| crystal | system | method | remark | result |
|---|---|---|---|---|
| nitrogen on the oxygen site near the interface of SiO2 on polar-face Al0.25Ga0.75N | interface 1, a-SiO2 on the metal face of Al0.25Ga0.75N(0001), 1.3 Å into the SiO2, Ga/Si coordination 1/2 | HSE | one site in one model; this method missed its lab check | effective Hubbard correlation energy U of the defect at charge 0 1.41 eV |
| an N vacancy near the interface of Al2SiO5 on GaN(0001) | 3.5 Å into the GaN from interface 2, the N face, (000-1), of GaN against Al2SiO5, at a site bonded to 4 Ga | r²SCAN | one site in one model; not converged with the cell's size; an unsure charge correction; the same calculation in HSE06 missed its lab check | effective Hubbard correlation energy U of the defect at charge +2 -0.47 eV; effective Hubbard correlation energy U of the defect at charge +1 2.09 eV |
| interstitial hydrogen near the interfaces of SiO2 with the two polar faces of 4H-SiC (model 3) | 4.7 Å into the 4H-SiC from interface 2, the C face, (000-1), of 4H-SiC against SiO2, bonded to 1 C at charge +1, bonded to 3 Si at charge -1 | TASK | one site in one model; the same calculation in HSE06 missed its lab check | effective Hubbard correlation energy U of the defect at charge 0 -1.36 eV |
| single indium vacancy near the interface of fully strained In0.5Ga0.5As on (001)-oriented InP | d = 6.7 Å from interface 1 into InP, NN: 4 P | TASK | one site in one model; the defect moves or rebonds away from this site; not converged with the cell's size; the same calculation in HSE06 missed its lab check | effective Hubbard correlation energy U of the defect at charge 0 0.07 eV; effective Hubbard correlation energy U of the defect at charge -1 -0.83 eV; effective Hubbard correlation energy U of the defect at charge -2 0.47 eV |
| single nitrogen vacancy near the interface of fully strained Al0.5Ga0.5N on (0001)-oriented GaN | 6.1 Å into GaN from interface 2, N-face GaN (000-1) / Al0.5Ga0.5N, 4-fold Ga coordination | TASK | one site in one model; the same calculation in HSE06 missed its lab check | effective Hubbard correlation energy U of the defect at charge +2 -0.18 eV; effective Hubbard correlation energy U of the defect at charge +1 2.80 eV; effective Hubbard correlation energy U of the defect at charge 0 0.04 eV |
| Hf-site Mg near the a-HfO2/a-SiO2 interface | at a depth of 0.2 Å in amorphous SiO2 from interface 2, 7-fold coordinated by O | HSE | one site in one model; includes a wider rearrangement of the stack; involves a charge at which the stack's own anions bond to each other; not converged with the cell's size; this method missed its lab check | effective Hubbard correlation energy U of the defect at charge -1 -1.21 eV |
| arsenic vacancy near the Al2O3/In0.5Ga0.5As(110) interface | IF 1, upper (110) In0.5Ga0.5As face against Al2O3, depth 5.0 Å in In0.5Ga0.5As, NN: 2 Ga, 2 In | r²SCAN | one site in one model; includes a wider rearrangement of the stack; the same calculation in HSE06 missed its lab check | effective Hubbard correlation energy U of the defect at charge 0 -0.41 eV |
| O vacancy near the interface of SiO2 on Si-strained Si0.75Ge0.25(001) | at a depth of 0.4 Å in amorphous SiO2 from interface 1, 2-fold coordinated by Si | HSE | one site in one model; this method missed its lab check | effective Hubbard correlation energy U of the defect at charge +1 -2.74 eV |
| interstitial Si near the interface of SiO2 on Si(001) (model 3) | 5.4 Å into Si, measured from interface 1, 4 Si bonds (q = +2), 4 Si bonds (q = -1) | HSE | one site in one model; the defect moves or rebonds away from this site; its depth differs with its charge; this method missed its lab check | effective Hubbard correlation energy U of the defect at charge +1 -0.12 eV; effective Hubbard correlation energy U of the defect at charge 0 0.76 eV |
| vacant O site near the interface of the ZrO2/SiO2 stack on the (001) face of Si | second SiO2/ZrO2 interface (3), 0.8 Å into the amorphous SiO2, mixed site with 1 Si and 2 Zr bonds | HISS | one site in one model; a nearby site is lower; a lower state of another sort isn't counted; not converged with the cell's size; the same calculation in HSE06 missed its lab check | effective Hubbard correlation energy U of the defect at charge +1 0.13 eV |
| Se vacancy near the interface of amorphous Al2O3 on monolayer WSe2 | 1.6 Å from interface 1 on the monolayer WSe2 side, 3-fold W-coordinated site | HSE06+D3(BJ) | one site in one model; includes a wider rearrangement of the stack; this method missed its lab check | effective Hubbard correlation energy U of the defect at charge -1 0.63 eV |
| interstitial O near the interface of amorphous Al2O3 on amorphous InGa3Zn2O8 | 0.8 Å into the amorphous InGa3Zn2O8 from interface 1, bonded to 1 O + 1 Zn at charge +1, bonded to 1 Al + 1 Ga + 1 Zn at charge -2 | r²SCAN | one site in one model; includes a wider rearrangement of the stack; the defect moves or rebonds away from this site; not converged with the cell's size; its depth differs with its charge; the same calculation in HSE06 missed its lab check | effective Hubbard correlation energy U of the defect at charge -1 -0.96 eV |
| In on Hf's site near the interface of amorphous HfO2 on amorphous In3GaZn2O8 | 5.6 Å into the amorphous HfO2 from interface 2, at a site bonded to 6 O | HISS | one site in one model; involves a charge at which the stack's own anions bond to each other; the same calculation in HSE06 missed its lab check | effective Hubbard correlation energy U of the defect at charge 0 -0.24 eV |
| Ge dangling bond back-bonded to three O atoms near the GeO2/Ge(110) interface | 2.0 Å from interface 2 on the amorphous GeO2 side | HISS | one site in one model; the same calculation in HSE06 missed its lab check | effective Hubbard correlation energy U of the defect at charge 0 0.83 eV |
| vacancy on the Ga site near the interface of SiO2 on both polar surfaces of GaN | 6.0 Å into GaN from interface 1, Ga-face GaN (0001) / SiO2, 4-fold N coordination | r²SCAN | one site in one model; the defect moves or rebonds away from this site; the same calculation in HSE06 missed its lab check | effective Hubbard correlation energy U of the defect at charge +1 -0.19 eV; effective Hubbard correlation energy U of the defect at charge 0 0.84 eV |
| near-interfacial O_i defect in an a-HfO2/a-InGaZnO4 stack | 3.2 Å into the amorphous HfO2 from interface 2, bonded to 1 Hf + 1 O at charge +2, bonded to 1 Ga + 2 In + 1 Zn at charge -2 | r²SCAN | one site in one model; the defect moves or rebonds away from this site; not converged with the cell's size; its depth differs with its charge; the same calculation in HSE06 missed its lab check | effective Hubbard correlation energy U of the defect at charge -1 -1.56 eV |
| H interstitial near Si3N4 on both polar faces of GaN | 1.0 Å into amorphous Si3N4 from interface 1, Ga face (0001) of GaN against Si3N4, bonded to 1 N at charge +1 and to 1 Si at charge -1 | HSE | one site in one model; the defect moves or rebonds away from this site; this method missed its lab check | effective Hubbard correlation energy U of the defect at charge 0 -3.06 eV |
| an In vacancy near the interface of Al2O3 on In-terminated InP(001) | 6.5 Å into the InP from interface 1, the upper cation-terminated (001) face of InP against Al2O3, at a site bonded to 4 P | TASK | one site in one model; the defect moves or rebonds away from this site; not converged with the cell's size; the same calculation in HSE06 missed its lab check | effective Hubbard correlation energy U of the defect at charge 0 0.39 eV |
| N on O's site in amorphous In-Ga-Zn oxide (In:Ga:Zn = 1:2:1) | mean over sites | HSE | a learned potential made the glass; not checked against measurements, and a related check on crystals missed; a single hole may be bound too weakly | defect correlation energy U_eff 0.04 eV |
| interstitial H near the interface of SiO2 on Ge(001) | 1.0 Å into the amorphous SiO2 from interface 2, bonded to 1 O at charge +1, bonded to 1 Ge at charge -1 | r²SCAN | one site in one model; its rebonding leaves an atom further out short of a bond; the H stays a proton, with its electrons on the stack's own atoms; its depth differs with its charge; the same calculation in HSE06 missed its lab check | effective Hubbard correlation energy U of the defect at charge 0 -0.48 eV |
| V_P near the interface of a HfO2 layer on the In-terminated InP(001) surface | d = 8.0 Å from interface 1 on the InP side, upper InP (001) face with cation termination contacting HfO2, 4×In coordination | HSE | one site in one model; not converged with the cell's size; this method missed its lab check | effective Hubbard correlation energy U of the defect at charge +2 -0.44 eV; effective Hubbard correlation energy U of the defect at charge +1 1.17 eV; effective Hubbard correlation energy U of the defect at charge 0 -0.23 eV |
| O vacancy in the vicinity of the a-HfO2/a-La2O3 interface | at a depth of 2.3 Å in amorphous La2O3 from interface 1, 4-fold coordinated by La | HSE | one site in one model; not converged with the cell's size; this method missed its lab check | effective Hubbard correlation energy U of the defect at charge -1 0.42 eV |
| an O vacancy near the interface of amorphous SiO2 on β-Ga2O3(-201) | 1.0 Å into the β-Ga2O3 from interface 1, at a site bonded to 3 Ga | r²SCAN | one site in one model; the same calculation in HSE06 missed its lab check | effective Hubbard correlation energy U of the defect at charge +1 -0.27 eV |
| interstitial O near the interface of amorphous HfO2 on amorphous InGa3Zn2O8 | 0.7 Å into the amorphous HfO2 from interface 1, bonded to 1 O at charge +2, bonded to 2 Hf + 2 Zn at charge -2 | HSE | one site in one model; includes a wider rearrangement of the stack; not converged with the cell's size; its depth differs with its charge; this method missed its lab check | effective Hubbard correlation energy U of the defect at charge +1 0.05 eV; effective Hubbard correlation energy U of the defect at charge 0 0.96 eV |
| O vacancy in the vicinity of the a-SiO2/a-La2O3 interface | at a depth of 3.3 Å in amorphous SiO2 from interface 2, 2-fold coordinated by Si | TASK | one site in one model; a nearby site is lower; a lower state of another sort isn't counted; the same calculation in HSE06 missed its lab check | effective Hubbard correlation energy U of the defect at charge +1 -1.10 eV |
| near-interfacial C_i defect in an a-HfO2/a-InGaZn4O7 stack | 1.1 Å into the amorphous InGaZn4O7 from interface 2, bonded to 3 O at charge +4, bonded to 1 In + 2 O at charge 0 | TASK | one site in one model; not converged with the cell's size; an unsure charge correction; its depth differs with its charge; the same calculation in HSE06 missed its lab check | effective Hubbard correlation energy U of the defect at charge +3 -2.70 eV |
| interstitial H near the interface of orthorhombic Hf0.5Zr0.5O2(100) on amorphous Al2O3 | 1.4 Å into the orthorhombic Hf0.5Zr0.5O2 from interface 1, bonded to 1 O + 1 Zr at charge +1, bonded to 2 Hf + 1 Zr at charge -2 | HISS | one site in one model; the H stays a proton, with its electrons on the stack's own atoms; the same calculation in HSE06 missed its lab check | effective Hubbard correlation energy U of the defect at charge 0 -2.93 eV; effective Hubbard correlation energy U of the defect at charge -1 3.48 eV |
| interstitial O near the interface of amorphous Al2O3 on amorphous InGaZnO4 | 0.9 Å into the amorphous Al2O3 from interface 2, bonded to 2 O at charge +2, bonded to 3 Al at charge -2 | r²SCAN | one site in one model; not converged with the cell's size; its depth differs with its charge; the same calculation in HSE06 missed its lab check | effective Hubbard correlation energy U of the defect at charge 0 0.95 eV |
| O interstitial at the SiO2/Si0.5Ge0.5(001) interface (Si0.5Ge0.5 strained to Si) | 2.4 Å inside a-SiO2 from interface 1, Si coordination number 2 (q = 0) and 2 (q = -2) | HISS | one site in one model; includes a wider rearrangement of the stack; the defect moves or rebonds away from this site; not converged with the cell's size; its depth differs with its charge; the same calculation in HSE06 missed its lab check | effective Hubbard correlation energy U of the defect at charge -1 -1.08 eV |
| O vacancy in the vicinity of the a-Al2O3/a-ZrO2 interface | at a depth of 1.9 Å in amorphous Al2O3 from interface 1, 3-fold coordinated by Al | TASK | one site in one model; includes a wider rearrangement of the stack; not converged with the cell's size; a lower structure may be missing; the same calculation in HSE06 missed its lab check | effective Hubbard correlation energy U of the defect at charge +1 -1.44 eV |
| missing O atom near the interface of SiO2 on a relaxed Si0.25Ge0.75(001) substrate | at a depth of 0.0 Å in amorphous SiO2 from interface 1, 2-fold coordinated by Si | HISS | one site in one model; the same calculation in HSE06 missed its lab check | effective Hubbard correlation energy U of the defect at charge -1 -2.23 eV |
| Si-site In near the a-SiO2/a-InGaZnO4 interface | at a depth of 2.1 Å in amorphous SiO2 from interface 1, 4-fold coordinated by O | TASK | one site in one model; includes a wider rearrangement of the stack; involves a charge at which the stack's own anions bond to each other; not converged with the cell's size; its depth differs with its charge; the same calculation in HSE06 missed its lab check | effective Hubbard correlation energy U of the defect at charge 0 0.29 eV |